First-principles data

When a magnesium amidoborane monoammoniate(100) slab [P2_1/c, no. 14] (terminated by a half layer of H, with N beneath, from the bulk band edges) is calculated with r2SCAN+rVV10, the electron affinity is -0.22 eV.
We ran HSE06 on a scandium orthotantalate(010) slab [Pnc2, no. 30] (O-terminated, with O and ScTa beneath, from the bulk band edges) and found that its electron affinity is 4.49 eV.
When the (110) surface of Mg2SnGeN4 [Pmn21] (ending in GeN over MgN, from the bulk band edges) is calculated with HSE06, the electron affinity is 3.24 eV.
When the (001) surface of RbMnCl3·2H2O [P-1] (ending in H over Cl, from the bulk band edges) is calculated with r2SCAN+U, the electron affinity is 1.03 eV.
We ran r2SCAN+rVV10 on a BiAsTe3(10-1) slab [P2_1/m, no. 11] (terminated by 2 Te, with As beneath, from the bulk band edges) and found that its electron affinity is 4.48 eV.
We ran HSE06 on an AgC5O3NH4S(101) slab [C2, no. 5] (O-terminated, with H beneath, from the bulk band edges) and found that its electron affinity is 3.09 eV.
We ran HSE06 on a NdSBr(100) slab [P2_1/c, no. 14] (Br-terminated, with Nd beneath, from the bulk band edges) (remark: 4f levels left out) and found that its electron affinity is 3.46 eV.
We ran HSE06 on the (101) surface of CdZn2Se3 [Cc] (ending in Se over CdZn2Se, from the bulk band edges) and found that its electron affinity is 4.12 eV.